Task: estimate the r2SCAN meta-GGA result for antimony-site arsenic (As_Sb) in Ti6CSb in No. 148 (1 in every 4 substituted).
Answer: length of lattice vector a 7.965 Å, unit-cell edge length c 7.001 Å, mean dopant–neighbour distance over the 12 closest atoms 2.886 Å and relative change in volume per atom -1.268 %

Q: What does r2SCAN meta-GGA give for mercury-site cadmium (Cd_Hg) (site 1 of 2) in In3Hg2Ag3Te8 in No. 81 (1 in every 4 substituted)?
A: The length of lattice vector a is 6.533 Å, the unit-cell edge length c is 12.90 Å, the mean dopant–neighbour distance over the 4 closest atoms is 2.834 Å and the relative change in volume per atom is -0.026 %.